Simulation summary

Crystal, Space group, Case, Theory, Remark, Result
CrB-type NbB, Cmcm, -, PBEsol + Boltzmann transport, the same calculation in r2SCAN missed its lab check, "a-axis phonon-limited resistivity at 373 K 15.7 μΩ·cm; phonon-limited electrical resistivity along b at 373 K 11.1 μΩ·cm; electrical resistivity due to phonon scattering at 373 K, current along c 10.3 μΩ·cm; directionally averaged electron-phonon resistivity at 373 K 12.0 μΩ·cm"
pristine Ru(0001), -, "reaction Ti(NMe2)4 → C8H23N4Ti* + H* (by C-H scission; Ti(NMe2)4 = tetrakis(dimethylamido)titanium) at a full inhibitor layer of (dimethylamino)trimethylsilane (bound by SiMe3(NMe2) → SiC5H14N* + ½ H2; 1.9 per nm²), A = 1.57 nm², P = 10 Pa", transition-state theory on rev-vdW-DF2//r2SCAN+rVV10, "not checked against measurements; assumes that the H is carried off; the inhibitors move aside, over an unknown barrier; with estimated vibrations", "log10 of the net rate per site in s⁻¹ at 150 °C, ignoring competing reactions -16.2; log10 of the net rate per site in s⁻¹ at 250 °C, ignoring competing reactions -14.5; log10 of the net rate per site in s⁻¹ at 350 °C, ignoring competing reactions -13.2"
polar o-ZrO2 co-doped on the cation sublattice with Al (6.25%) and Ta (6.25%), -, "biaxially strained (0%) (001) film, one Zr28Al2Ta2O64 special quasi-random supercell, monodomain state, direction 1 the long axis and direction 3 the polar axis, with P measured from fluorite", DFT-LDA, not checked against measurements, stiffness coefficient C44 82 GPa; stiffness coefficient C55 80 GPa; stiffness coefficient C66 119 GPa
Cl-covered Ge(111), -, "reaction H(g) + Cl* → HCl(g) (abstraction by a radical) at a surface Ge atom, A = 1.25 nm² per surface cell", HSE06-D3(BJ)//r2SCAN+rVV10 with a ωB97M-V cluster correction, not checked against measurements, reactant adsorption energy (negative if bound) 0.02 eV; energy change on going from the separated reactants to the separated products -0.93 eV; energy change from separated reactants to products still adsorbed on the surface -1.09 eV; desorption energy of the volatile product 0.16 eV
trinickel silicide (Ni3Si), "Pm-3m, no. 221", "F bound to the Ni vacancy, F with 1 Si and 2 Ni neighbors", r²SCAN, -, closest F-Si contact 1.78 Å; closest F-Ni contact 2.06 Å; d(F–V_Ni) with the vacancy at the nearest ideal Ni site 0.96 Å
zinc blende GaN with Sc on 41.7% of the cation sites, -, "stress-free, one quasi-random Ga28Sc20N48 cell", GGA-PBEsol, not checked against measurements, energy referenced to the wurtzite polymorph 49.9 meV per formula unit
Nd-substituted polar orthorhombic HfO2 with Nd on 6.25% of cation sites and 1.56% of the O sites vacant to compensate it, -, "zero stress, single Hf30Nd2O63 SQS cell, homogeneous polarization switching with polar and spacer layers interchanged", r2SCAN+rVV10, -, average anion displacement relative to the cations 0.530 Å; Z* of an anion averaged over its travel -1.94 e
amorphous InGaZnO4 generated with a cooling rate of 3 K/ps, -, "O atom (bonded to 2 In and 1 Zn; 3.90 Å from the defect) at an O vacancy holding one H (charge -1; as H on metal; the missing O was bonded to 2 In and 1 Ga; nearest metals Ga at 1.7 Å, In at 1.8 Å, In at 2.2 Å, Ga at 3.3 Å and Zn at 3.5 Å)", HSE06 on r2SCAN geometries, "such values missed their lab check; a learned potential made the glass; it may ionize in a larger cell; metals trap two of the electrons, and in HSE06 such forms are almost never as stable as charge +1", ¹⁷O C_Q 5.45 MHz
a single W adatom on monolayer h-BN, -, -, GGA-PBEsol, the same calculation in r2SCAN+rVV10 missed its lab check on barriers, adatom migration barrier for hopping in the most favourable direction 0.036 eV
amorphous Al2O3 with 7.2 OH/nm², -, "reaction O-H* + HfI4 → O-HfI3* + HI, A = 1.11 nm², P = 10 Pa", transition-state theory on r2SCAN+rVV10, this method missed its lab check on sticking probabilities; a higher saddle may lie on the way; a lower path may exist; one patch of a glass that a learned potential made; other bonds change too; the slab has a lower form, log10(k_rev/s⁻¹) at 250 °C 12.0; log10 of the reaction probability at 250 °C 0.0
Cu substituting for Co at the coincidence interface of Si-terminated CoSi2(111) with N-terminated WC-type TaN(0001), -, "solute coverage 1 atom per 0.86 nm², 7:12 coincidence cell, 10.9° rotation, TaN strained -2.2% and -2.2%", RPBE, "not checked against measurements; an idealized interface, with no sites tried inside the TaN; a lower structure may exist; the clean interface may be only metastable", "E_seg at the most stable segregation site, relative to a substitutional site in bulk CoSi2 (negative if bound) -0.31 eV"
dissociation of adsorbed AlH3Cl into AlH3* and Cl* on Al-terminated Al3Ti(110), -, -, harmonic transition-state theory on optB88-vdW//rev-vdW-DF2, the same calculation in rev-vdW-DF2 missed its lab check on barriers, "log10 of the forward rate coefficient in s⁻¹ at 200 °C 9.2; log10 of the forward rate coefficient in s⁻¹ at 300 °C 9.9; log10 of the forward rate coefficient in s⁻¹ at 400 °C 10.3; lg(k_rev/s⁻¹) at 300 °C, site-normalised, unit coverages 10.9"
magnesium replacing one host atom in the outermost plane of the aluminum (111) surface, -, -, r2SCAN+rVV10 on rescaled rev-vdW-DF2 geometries, the same calculation in rev-vdW-DF2 missed its lab check on pure metals, "ΔE_sub (Mg from Mg(s), Al to Al(s)) -0.17 eV; energy of the impurity at this site relative to the same kind of site 4.7 Å deep (negative means more stable here) -0.36 eV"
gas-phase reaction SiHMe(OEt)2 → SiH2Me(OEt) + MeCHO, -, -, PBE0-D3(BJ), not checked against measurements, ΔH_298K for the reaction 179.4 kJ/mol; reaction entropy at 298 K and 1 bar 173 J/(mol K)
gallium(III) nitride (GaN), "P63mc, no. 186", "fluorine interstitial at an a-type edge dislocation threading along [0001], Burgers vector 1/3⟨11-20⟩, line along [0001], glide plane (1-100), core structure: 5/7 ring, one defect per 10.4 Å of line", HSE06 on r2SCAN geometries, not checked against measurements, "equilibrium charge state q at the dislocation core for EF = E_VBM + 51% of Eg 1 e; lowest-formation-energy charge state in the bulk crystal, EF − EV = 51% of Eg -1 e; charge transition level ε(+1/0) at the dislocation core, relative to the bulk VBM 2.38 eV; charge transition level ε(0/-2) at the dislocation core, relative to the bulk VBM 2.42 eV; Fermi level above the bulk VBM at which the defect in the bulk changes between charge states +3 and +2 0.51 eV; Fermi level above the bulk VBM at which the defect in the bulk changes between charge states +2 and -1 0.94 eV"
"hydrogenated silicon nitride glass (SiN:H, H atomic fraction 20%) represented by Si44N62H26", -, "reaction Si-H + H2S → Si-SH + H2 of one molecule with one Si-H bond, one site selected for low TS energy, d(Si–H) = 1.47 Å, attacked Si with 1 H and 3 N neighbors, leaving H with 1 Si", transition-state theory on r2SCAN+rVV10, not checked against measurements; the glass is a bond-switching model; other bonds change too; may be several orders of magnitude too high; no tunnelling or back reaction, "log10(k/s⁻¹) at 25 °C, with the molecule already next to the bond -22.1; common logarithm of the rate per bond in s⁻¹ at sorption equilibrium with 1 bar of gas at 25 °C -22.1"